First-principles data

When Hf2V3Co (R-3m) is calculated with HSE06 (remark: without LO-TO splitting), the highest-frequency Γ mode without LO–TO splitting is 333 cm^-1.
We ran PET-OMat-S (machine-learned potential) on Be₂Zn₄Se₂Te₃S (Cm, No. 8) and found that its S-wave velocity of the polycrystalline material is 2.455 km s⁻¹ and its θD from elastic constants is 283.3 K.
When In2Ga2AsSb3 (Pmm2) is calculated with PET-OMat-S (machine-learned potential) (remark: without LO-TO splitting), the highest-frequency Γ mode without LO–TO splitting is 210 cm^-1.
We ran r²SCAN on WS₃ (tungsten sulfide) (P6/mmm, No. 191) and found that its D_calc is 4.213 g/cm³, its mean nearest-neighbor separation is 2.334 Å, its lattice parameter a is 9.065 Å, its c is 4.654 Å and its average distance from S to its 2 nearest neighbors is 2.337 Å.